Simulation summary

bare (101) surface of anatase TiO2, Cl atom (bonded to Al, and to Ti of the surface; one of 2 alike) of intact adsorbed AlCl3, adsorbate coverage of 0.86 per nm² by PBEsol ΔSCF on r2SCAN+rVV10 geometries (remark: not checked against measurements) → Cl 2p3/2 binding energy shift relative to Cl bonded to Al in gas-phase AlCl3 -1.99 eV
clean (110)-oriented InAs surface, Cl atom (bonded to In of the surface) of the adsorbed product of the step TiCl4 → TiCl3* + Cl*, adsorbate coverage of 0.64 per nm² by r2SCAN ΔSCF on r2SCAN+rVV10 geometries (remark: not checked against measurements; the product may have lower forms) → Cl 2p3/2 binding energy shift relative to Cl bonded to Ti in gas-phase TiCl4 -3.65 eV, initial-state term of ΔEB(Cl 2p3/2) relative to Cl attached to Ti in TiCl4 gas -1.98 eV, final-state contribution to the Cl 2p3/2 core-level shift relative to Cl bonded to Ti in gas-phase TiCl4 -1.67 eV
uncovered (0001) face of ruthenium, Cl atom (bonded to Si, and to Ru of the surface; one of 2 alike) of intact adsorbed SiMeCl3, adsorbate coverage of 0.99 per nm² by RPBE ΔSCF on r2SCAN+rVV10 geometries (remark: not checked against measurements; at best metastable, as a reacted form is lower) → core-level Cl 2p3/2 binding-energy shift (relative to Cl bonded to Si in gaseous SiMeCl3, after adding the adsorbate-free surface's work function) -0.98 eV
Ir(111)-(2×2)-O (θ = 1/4, fcc sites), Cl atom (in Cl4Nb; bonded to Nb, and to Ir of the surface; Cl-Nb 2.52 Å, Cl-surface Ir 2.42 Å; one of 2 alike) of reacted NbCl5 (split into Cl4Nb (on Ir and O) and Cl (on Ir)), adsorbate coverage of 0.98 per nm² by r2SCAN ΔSCF on r2SCAN+rVV10 geometries (remark: not checked against measurements; other products may be lower) → ΔEB(Cl 2p3/2) + Φ(adsorbate-free surface), relative to the average over 5 Cl bonded to Nb in gaseous NbCl5 -2.05 eV, initial-state part of the Cl 2p3/2 shift (relative to Cl bonded to Nb in gaseous NbCl5, a mean over 5 such atoms, after adding the adsorbate-free surface's work function) 0.39 eV, final-state (screening) part of the Cl 2p3/2 shift (relative to Cl bonded to Nb in gaseous NbCl5, a mean over 5 such atoms, after adding the adsorbate-free surface's work function) -2.44 eV
hydroxylated (0001) slab of wurtzite ZnO (bridging OH: 5.6 nm⁻²), Cl atom (in AlCl2; bonded to Al) of reacted AlCl3 (split into AlCl2 (on O and Zn) and Cl (on Zn)), adsorbate coverage of 0.92 per nm² by PBEsol ΔSCF on r2SCAN+rVV10 geometries (remark: not checked against measurements; the slab has an unscreened polarization field; other products may be lower) → Cl 2p3/2 binding energy shift relative to Cl bonded to Al in gas-phase AlCl3 -4.04 eV
bare (0001) β-Si3N4, Cl atom (in Cl2Si; bonded to Si) of the adsorbed product of the step SiCl3* → SiCl2* + Cl* (earlier: Si2Cl6 dissociates at its bond to SiCl3; SiCl3 = trichlorosilyl), adsorbate coverage of 0.67 per nm² by r2SCAN ΔSCF on r2SCAN+rVV10 geometries (remark: not checked against measurements; the surface is metastable, as it has a lower form; the product may have lower forms) → Cl 2p3/2 binding energy shift relative to Cl bonded to Si in gas-phase Si2Cl6 -1.13 eV, initial-state term of ΔEB(Cl 2p3/2) relative to Cl attached to Si in Si2Cl6 gas 0.01 eV, final-state contribution to the Cl 2p3/2 core-level shift relative to Cl bonded to Si in gas-phase Si2Cl6 -1.14 eV
GaN(10-10) with one OH adsorbed at each top-layer Ga site and one H at each top-layer N site, Cl atom (bonded to Ga of the surface; accepting an H bond from O) of reacted SiMe3Cl (split into C3H10OSi (with OH from the slab, with no bond to the surface) and Cl (on Ga)), adsorbate coverage of 1.01 per nm² by PBEsol ΔSCF on r2SCAN+rVV10 geometries (remark: not checked against measurements; other products may be lower) → Cl 2p3/2 binding energy shift relative to Cl bonded to Si in gas-phase trimethylchlorosilane -1.45 eV
bare AlN(10-10), Cl atom (bonded to 2 Al of the surface) of the adsorbed product of the step TiCl4 → TiCl3* + Cl*, coverage 1.08 per nm² by HSE06 ΔSCF on r2SCAN+rVV10 geometries (remark: not checked against measurements; the product may have lower forms) → Cl 2p3/2 binding energy shift relative to Cl bonded to Ti in gas-phase TiCl4 -2.55 eV
pristine p(2×2)-reconstructed Si(100) with buckled dimers, Cl atom (bonded to Ta; Cl-Ta 2.25 Å; one of 2 alike) of intact adsorbed TaCl5, adsorbate coverage of 0.85 per nm² by HSE06 ΔSCF on r2SCAN+rVV10 geometries (remark: not checked against measurements; partly dissociated, with a bond stretched by over 18%; at best metastable, as a reacted form is lower; less sure, as electrons probably drifted into a level that the hole pulls down) → Cl 2p3/2 core-electron binding-energy shift relative to molecular TaCl5 in the gas phase, Cl bound to Ta, mean over 5 atoms -1.19 eV
uncovered (110) face of niobium, Cl atom (bonded to 3 Nb of the surface) of the adsorbed product of the step MoCl5 → MoCl4* + Cl*, adsorbate coverage of 0.81 per nm² by r2SCAN ΔSCF on r2SCAN+rVV10 geometries (remark: not checked against measurements; the product may have lower forms) → Cl 2p3/2 binding energy shift relative to Cl bonded to H in gas-phase HCl (work function of the adsorbate-free surface added) -3.29 eV, Cl 2p3/2 BE shift, initial-state part (adsorbate-free surface WF added, reference: Cl bonded to H in gas-phase HCl) 0.89 eV, Cl 2p3/2 BE shift due to final-state effects, referenced to Cl bound to H in HCl vapor (WF of the adsorbate-free surface added to the BE) -4.18 eV
uncovered (0001) face of cobalt, Cl atom (bonded to 3 Co of the surface) of the adsorbed product of the step AlCl3 → AlCl2* + Cl*, adsorbate coverage of 1.19 per nm² by RPBE ΔSCF on r2SCAN+rVV10 geometries (remark: not checked against measurements; the product may have lower forms) → Cl 2p3/2 binding energy shift relative to Cl bonded to Al in gas-phase AlCl3 (work function of the adsorbate-free surface added) -2.87 eV
clean (111)-oriented Cu2O surface, Cl atom (bonded to Cu of the surface) of reacted SiH2Cl2 (split into ClH2Si (on Cu and O) and Cl (on Cu)), adsorbate coverage of 0.81 per nm² by r2SCAN ΔSCF on r2SCAN+rVV10 geometries (remark: not checked against measurements; another termination may be more stable; the surface is metastable, as it has a lower form; includes a rearrangement of the slab; other products may be lower) → Cl 2p3/2 binding energy shift relative to Cl bonded to Si in gas-phase SiH2Cl2 -3.10 eV, initial-state term of ΔEB(Cl 2p3/2) relative to Cl attached to Si in SiH2Cl2 gas -0.67 eV, final-state contribution to the Cl 2p3/2 core-level shift relative to Cl bonded to Si in gas-phase SiH2Cl2 -2.43 eV